First-principles data

Task: estimate the PBEsol result for interstitial C at the coincidence interface of C54 TiSi2(001) with Ru(0001) (0.79 nm² of interface per impurity atom, 1:3 surface cell coincidence, in-plane misorientation 29.9°, Ru slab strained by 2% and 1.4%, a axis shortest and c axis longest) (remark: the same calculation in r2SCAN missed its lab check; an idealized interface, with no sites tried inside the Ru; the conductor would break within itself first).
Answer: Rice-Wang strengthening energy per solute atom (positive = strengthening, negative = embrittling), solute remaining on the TiSi2 surface -1.46 eV

Task: estimate the r2SCAN result for Cl at the coincidence interface of Cu(111) with Ru(0001) (one solute atom per 0.72 nm², matched at 13:12 surface cells, rotated by 16.1°, Ru strained by -2.7% and -2.7%) (remark: this method missed its lab check; an idealized interface, with no sites tried inside the Ru; the conductor would break within itself first).
Answer: Rice-Wang embrittlement energy per solute atom, signed negative for embrittlers and positive for cohesion enhancers, solute ending up on the Cu fracture surface -3.34 eV and solute-induced change in work of separation, with the solute on the Cu side after fracture -0.74 J/m²

Task: estimate the PBEsol result for Sb substitution for Si at the (114)[1-10] symmetric tilt GB in C11b-type WSi2 (Γ = 1/0.82 atoms/nm²) (remark: not checked against measurements; the fracture surfaces are metastable).
Answer: Rice-Wang change in cleavage work per impurity atom (negative when embrittling), impurity at its minimum-energy site on either cleaved surface -2.58 eV

Q: What does PBEsol give for Al at the Cu/β-Si3N4 coincidence phase boundary, (111) plane of Cu against (0001) plane of β-Si3N4 (1 solute per 0.50 nm², 9:1 surface unit cell match, twist angle 0°, Si3N4 strain -0.3% and -0.3%) (remark: the same calculation in r2SCAN missed its lab check; an idealized interface, with no sites tried inside the Si3N4; the conductor would break within itself first; the fracture surfaces are metastable; includes a transfer of charge that parted faces wouldn't have)?
A: The Rice-Wang strengthening energy per solute atom (positive = strengthening, negative = embrittling), solute remaining on the Si3N4 surface is 0.06 eV.

Task: estimate the rev-vdW-DF2 result for interstitial F at the coincidence interface of Al3Sc(111) with two sheets of graphene (one solute atom per 0.87 nm², matched at 3:16 surface cells, rotated by 30°, graphene strained by 1.8% and 1.8%) (remark: the same calculation in r2SCAN missed its lab check; an idealized interface, with no sites tried inside the graphene).
Answer: Rice-Wang strengthening energy per solute atom (negative if embrittling) with the solute on the graphene fracture surface 3.52 eV

Task: estimate the RPBE result for Cu substituting for Sc at the Σ5 (210)[001] symmetric tilt grain boundary in L1_2-Al3Sc (Γ = 1/1.12 atoms/nm²) (remark: not checked against measurements).
Answer: ΔW_sep per solute atom (Rice-Wang), as-cleaved solute site, negative for embrittlement 0.36 eV

Q: What does r2SCAN give for the Ru(0001)/β-Si3N4(0001) CSL heterointerface containing S (1 solute per 1.58 nm², 25:3 surface unit cell match, twist angle 30°, Si3N4 strain 2.6% and 2.6%) (remark: this method missed its lab check; an idealized interface, with no sites tried inside the Si3N4; includes a transfer of charge that parted faces wouldn't have)?
A: The Rice-Wang strengthening energy per solute atom (positive = strengthening, negative = embrittling), solute remaining on the Si3N4 surface is 0.33 eV and the solute-induced change in the work of separation per unit area, with the solute left on the Si3N4 fracture surface is 0.03 J/m².

Task: estimate the RPBE result for Ni impurity at the Σ5 (310)[001] symmetric tilt grain boundary in face-centered cubic Ag (Γ = 1/1.07 atoms/nm²) (remark: only its sign in r2SCAN was checked against measurements).
Answer: ΔW_sep per solute atom (Rice-Wang), as-cleaved solute site, negative for embrittlement 0.68 eV

Task: estimate the r2SCAN result for Mn at the Σ7 (321)[-111] symmetric tilt grain boundary in fcc Rh (one solute atom per 0.81 nm²) (remark: only its sign was checked against measurements; the host has moments that may be an artifact).
Answer: Rice-Wang change in cleavage work per impurity atom (negative when embrittling), impurity at its minimum-energy site on either cleaved surface -0.49 eV and change in work of separation per unit area (solute at its most stable site on either fracture surface) -0.10 J/m²

Q: What does RPBE give for W at the coincidence interface of Rh(111) with β-Si3N4(0001) (one solute atom per 1.56 nm², matched at 25:3 surface cells, rotated by 30°, Si3N4 strained by 2% and 2%) (remark: the same calculation in r2SCAN missed its lab check; an idealized interface, with no sites tried inside the Si3N4)?
A: The Rice-Wang embrittlement energy per solute atom, signed negative for embrittlers and positive for cohesion enhancers, solute ending up on the Rh fracture surface is -0.14 eV.

Task: estimate the r2SCAN result for Re at the coincidence interface of Mo(110) with Al-terminated α-Al2O3(0001) (one solute atom per 0.77 nm², matched at 11:4 surface cells, rotated by 7.1°, Al2O3 strained by 2.4% and -3.9%) (remark: this method missed its lab check; an idealized interface, with no sites tried inside the Al2O3; the cell's two interfaces act on each other across the thin layer).
Answer: Rice-Wang embrittlement energy per solute atom, signed negative for embrittlers and positive for cohesion enhancers, solute ending up on the Mo fracture surface 0.17 eV and solute-induced change in work of separation, with the solute on the Mo side after fracture 0.04 J/m²

Q: What does RPBE give for Bi impurity at the Σ5 (210)[001] symmetric tilt grain boundary in face-centered cubic Al (Γ = 1/0.89 atoms/nm²) (remark: only its sign in r2SCAN was checked against measurements)?
A: The ΔW_sep per solute atom (Rice-Wang), as-cleaved solute site, negative for embrittlement is -1.06 eV.

Task: estimate the RPBE result for O at the Σ11 (332)[1-10] symmetric tilt grain boundary in fcc Cu (one solute atom per 1.20 nm²) (remark: only its sign in r2SCAN was checked against measurements).
Answer: Rice-Wang change in cleavage work per impurity atom (negative when embrittling), impurity at its minimum-energy site on either cleaved surface -1.25 eV

Q: What does r2SCAN+rVV10 give for interstitial F at the coincidence interface of Pnma NiSi(010) with two sheets of graphene (one solute atom per 1.13 nm², matched at 4:21 surface cells, rotated by 12.6°, graphene strained by 2.4% and 1%) (remark: the same calculation in r2SCAN missed its lab check; an idealized interface, with no sites tried inside the graphene)?
A: The Rice-Wang strengthening energy per solute atom (negative if embrittling) with the solute on the graphene fracture surface is 3.68 eV and the change in the work of separation per area (solute on the graphene fracture surface) is 0.52 J/m².

Task: estimate the r2SCAN result for Mg at the Σ9 (221)[1-10] symmetric tilt grain boundary in bcc Mo (one solute atom per 0.89 nm²) (remark: only its sign was checked against measurements).
Answer: Rice-Wang change in cleavage work per impurity atom (negative when embrittling), impurity at its minimum-energy site on either cleaved surface -1.14 eV and change in work of separation per unit area (solute at its most stable site on either fracture surface) -0.20 J/m²

Q: What does PBEsol give for Sn at the (10-12)[1-210] symmetric tilt grain boundary in hcp Ru (one solute atom per 0.69 nm²) (remark: only its sign in r2SCAN was checked against measurements)?
A: The ΔW_sep per solute atom (Rice-Wang), as-cleaved solute site, negative for embrittlement is -0.95 eV.

Task: estimate the PBEsol result for Ti substituting for Al at the Σ5 (310)[001] symmetric tilt grain boundary in RhAl with the CsCl structure (Γ = 1/0.84 atoms/nm²) (remark: not checked against measurements).
Answer: Rice-Wang change in cleavage work per impurity atom (negative when embrittling), impurity at its minimum-energy site on either cleaved surface -0.09 eV

Q: What does RPBE give for Ti_Al at the Σ3 (111)[1-10] STGB in CsCl-type IrAl (Γ = 1/0.62 atoms/nm²) (remark: not checked against measurements; the fracture surfaces are metastable)?
A: The ΔW_sep per solute atom (Rice-Wang), as-cleaved solute site, negative for embrittlement is 0.71 eV.

Task: estimate the PBEsol result for Ru substituting for Ni at the Σ5 (310)[001] symmetric tilt grain boundary in NiAl with the CsCl structure (Γ = 1/0.78 atoms/nm²) (remark: not checked against measurements).
Answer: Rice-Wang change in cleavage work per impurity atom (negative when embrittling), impurity at its minimum-energy site on either cleaved surface 0.14 eV

Q: What does r2SCAN give for S substituting for Al at the coincidence interface of Al-terminated θ-CuAl2(001) with TiN(001) (1 solute per 0.72 nm², 1:4 surface unit cell match, twist angle 0°, TiN strain 0.3% and 0.3%) (remark: this method missed its lab check; an idealized interface, with no sites tried inside the TiN)?
A: The Rice-Wang strengthening energy per solute atom (positive = strengthening, negative = embrittling), solute remaining on the CuAl2 surface is -1.65 eV and the solute-induced change in the work of separation per unit area, with the solute left on the CuAl2 fracture surface is -0.37 J/m².

Task: estimate the PBEsol result for N segregant at the Σ11 (113)[1-10] STGB in fcc Ir (Γ = 1/0.86 atoms/nm²) (remark: only its sign in r2SCAN was checked against measurements).
Answer: ΔW_sep per solute atom (Rice-Wang), as-cleaved solute site, negative for embrittlement -2.91 eV

Task: estimate the RPBE result for interstitial H at the Σ5 (210)[001] symmetric tilt grain boundary in CsCl-type RuAl (one solute atom per 1.19 nm²) (remark: not checked against measurements).
Answer: ΔW_sep per solute atom (Rice-Wang), as-cleaved solute site, negative for embrittlement -0.61 eV

Task: estimate the RPBE result for W substituting for Mo at the (112)[1-10] symmetric tilt grain boundary in C11b MoSi2 (one solute atom per 0.82 nm²) (remark: not checked against measurements).
Answer: ΔW_sep per solute atom (Rice-Wang), as-cleaved solute site, negative for embrittlement 0.09 eV

Q: What does PBEsol give for Ta segregant at the Ti-terminated Ru(0001)/TiN(111) coincidence interface (1 solute per 1.01 nm², 16:13 surface unit cell match, twist angle 13.9°, TiN strain 0.3% and 0.3%) (remark: the same calculation in r2SCAN missed its lab check; an idealized interface, with no sites tried inside the TiN; the conductor would break within itself first)?
A: The Rice-Wang strengthening energy per solute atom (positive = strengthening, negative = embrittling), solute remaining on the TiN surface is 3.20 eV.